Computed values

Q: What does r2SCAN+rVV10 give for a Sb dopant on a Si site (Sb_Si) in orthorhombic MgCu₂SiSe₄ [Pmn2₁] (sublattice concentration 1/4)?
A: The net spin moment of the cell is 1 μB and the largest spin moment on one atom is 0.118 μB.

Task: estimate the GGA-PBEsol result for a neutral missing Ni atom (v_Ni) (next to 4 Fe and 8 Pt) in monoclinic Fe₂Pt₄Ni₃ [C2/m] (supercell of 36 atoms).
Answer: density of states within about 0.4 eV of the Fermi level 1.054 states/eV per atom, spin polarisation near the Fermi level -29.22 %, net spin moment of the cell 35.72 μB and largest spin moment on one atom 3.070 μB

Q: What does r2SCAN+rVV10 give for monoclinic Pb₂Sn₂TeSe₃ [Cm]?
A: The hole mass (harmonic mean over directions) is 0.274 m_e.

Task: estimate the HSE result for tetragonal Ni₇GaAs₂ [I4/mmm].
Answer: density of states within about 0.2 eV of the Fermi level 0.256 states/eV per atom

Task: estimate the GGA-PBEsol result for a (010)-oriented surface of orthorhombic HfIn₂ [Cmmm] (slab thickness = 20.2 Å).
Answer: density of states within about 0.2 eV of the Fermi level 0.389 states/eV per atom

Task: estimate the r2SCAN+SOC result for tetragonal YSc₂Rh₃ [P4/mmm].
Answer: density of states within about 0.4 eV of the Fermi level 0.415 states/eV per atom

Task: estimate the GGA-PBEsol result for the (110) surface of ScHfIrCo [F-43m] (9.0 Å film).
Answer: work function 4.2 eV

Task: estimate the HISS+SOC result for monoclinic PbGe₂F₆ [C2/m].
Answer: mean electron effective mass 1.00 electron masses

Q: What does r²SCAN give for P substituting for Te (site 1 of 3) in Hg6SSe2Te3 [P1] (1 in 9)?
A: The lattice constant a is 4.416 Å, the lattice constant b is 8.874 Å, the lattice constant c is 10.01 Å, the mean distance from the doped site to its 4 nearest neighbours is 2.464 Å and the change in volume per atom is -2.176 %.

Task: estimate the WC result for monoclinic K₂MoO₃S [C2/m].
Answer: calculated widest gap near the Fermi level 2.968 eV and calculated gap between filled and empty levels 2.968 eV

Q: What does r²SCAN give for In substituting for Sn (next to 3 S and 3 Te) in Pb3Sn2S2Te3 [Cm] (1 in 6) (remark: doubtful: it includes the strain energy of another functional's geometry)?
A: The substitution energy is 0.1 eV.

Task: estimate the rMS-RPBEl result for a (010)-oriented surface of triclinic Pt₇Cu₄ [P1̄] (slab thickness = 9.2 Å).
Answer: density of states within about 0.2 eV of the Fermi level 1.015 states/eV per atom